Computed values

1. Pt8Co3Fe5 (Pm), neutral vacant Pt site (VPt) (site 6 of 8), 32-atom cell: HSEsol density of states N(E) averaged over approximately E_F ± 0.4 eV 0.326 states/eV per atom, spin polarization near E_F -31.84 %, total magnetic moment per cell 52.01 μB, maximum local spin moment 3.560 μB
2. NbZr2Sb (P4/mmm): DFT (PBEsol) density of states N(E) averaged over approximately E_F ± 0.4 eV 0.672 states/eV per atom, polycrystalline shear modulus in the Voigt-Reuss-Hill approximation 64.73 GPa, E_VRH 166.6 GPa, C11 201.6 GPa, C12 111.7 GPa, C13 79.77 GPa
3. Sn2Pt4YCa (P-6m2), neutral vacant Pt site (VPt) (next to 1 Ca, 4 Pt, 3 Sn and 3 Y), 32-atom cell: DFT (PBEsol) density of states N(E) averaged over approximately E_F ± 0.4 eV 0.501 states/eV per atom
4. MoZn3 (Pm-3m), neutral Mo-on-Zn antisite, 32-atom cell: DFT (r2SCAN) density of states N(E) averaged over approximately E_F ± 0.4 eV 0.280 states/eV per atom
5. TiHf3As4 (P3m1): optB88-vdW density of states N(E) averaged over approximately E_F ± 0.4 eV 0.396 states/eV per atom
6. Ta2Ba3NaO9 (P-3m1): DFT (PBEsol) density of states N(E) averaged over approximately E_F ± 0.4 eV 0.645 states/eV per atom
7. Ti3W2Hf3Si8 (Pm), In incorporated on the Si sublattice (InSi) (site 8 of 8), 1 in 16: DFT (PBEsol) (remark: doubtful: the cells may differ in a second way, such as a distortion that only some of them made, so their differences needn't come from the stated change) density of states N(E) averaged over approximately E_F ± 0.4 eV 0.479 states/eV per atom
8. Cu4Zn3 (I4/mmm), neutral Cu vacancy (next to 8 Cu and 6 Zn), 35-atom cell: DFT (PBEsol) density of states N(E) averaged over approximately E_F ± 0.4 eV 0.282 states/eV per atom
9. YZr3Al8 (P3m1): WC density of states N(E) averaged over approximately E_F ± 0.4 eV 0.427 states/eV per atom
10. Al2GaCuIr2Ti3 (Amm2), neutral Ti-on-Ir antisite (TiIr), 27-atom cell: DFT (PBEsol) density of states N(E) averaged over approximately E_F ± 0.4 eV 0.604 states/eV per atom
11. VNbTa4N6 (P-6), neutral vacant N site (Va(N)), 36-atom cell: hybrid DFT (HSE06) density of states N(E) averaged over approximately E_F ± 0.4 eV 0.123 states/eV per atom, spin polarization near E_F 23.07 %, total magnetic moment per cell 1.608 μB, maximum local spin moment 1.182 μB
12. Bi2Pd4Ba (P42/mnm), Cd incorporated on the Bi sublattice (CdBi), 1 in 8: DFT (r2SCAN) density of states N(E) averaged over approximately E_F ± 0.4 eV 0.524 states/eV per atom